Task: estimate the r2SCAN+SOC result for Ga incorporated on the Ge sublattice ($\mathrm{Ga_{Ge}}$) in BaAg$_2$Ge$_2$ (I4/mmm) (dopant: Ga, 10%).
Answer: electronic density of states near the Fermi level (within about 0.4 eV) 0.369 states/eV per atom

Q: What does HSE06+D3(BJ) give for 2H-TaSe$_2$ (P6$_3$/mmc)?
A: The electronic density of states near the Fermi level (within about 0.4 eV) is 0.545 states/eV per atom.

Task: estimate the DFT (PBEsol) result for a neutral Pd vacancy defect ($\mathrm{v_{Pd}}$) (site 3 of 7) in Pd$_{13}$Sn$_2$ (P$\bar{1}$) (30-atom host supercell).
Answer: electronic density of states near the Fermi level (within about 0.4 eV) 0.987 states/eV per atom

Q: What does mBEEF give for neutral H in an interstitial position ($\mathrm{H_{i}}$) in Nb$_3$Pd (Pm$\bar{3}$n) (32-atom host supercell)?
A: The electronic density of states near the Fermi level (within about 0.4 eV) is 1.030 states/eV per atom.

Q: What does r2SCAN+SOC give for LaTiAlGe$_2$ (I$\bar{4}$m2)?
A: The electronic density of states near the Fermi level (within about 0.4 eV) is 0.715 states/eV per atom.

Q: What does r2SCAN+rVV10 give for Cd incorporated on the Mo sublattice ($\mathrm{Cd_{Mo}}$) in D019 MoCo$_3$ (substitution level 1/6)?
A: The electronic density of states near the Fermi level (within about 0.4 eV) is 0.877 states/eV per atom, the electron spin polarization in an energy window around E$_F$ is -27.39 %, the total magnetic moment per cell is 15.79 μ_B and the maximum local spin moment is 1.359 μ_B.

Task: estimate the BEEF-vdW result for Pb incorporated on the Pt sublattice ($\mathrm{Pb_{Pt}}$) in PtCu$_3$ (Pm$\bar{3}$m) (substitution level 1/8).
Answer: electronic density of states near the Fermi level (within about 0.4 eV) 0.294 states/eV per atom

Task: estimate the HSE12s result for neutral Ta on the vanadium site ($\mathrm{Ta_{V}}$) in TaVAl (Imma) (36-atom host supercell).
Answer: electronic density of states near the Fermi level (within about 0.4 eV) 0.573 states/eV per atom